Computed values

r2SCAN+rVV10 run on hexagonal CsS8TaW3 (P-6m2) finished: cell volume per atom = 25 A^3/atom
r2SCAN+rVV10 run on tetragonal AsCuIn2Te2 (I-4m2) finished: cell volume per atom = 29 A^3/atom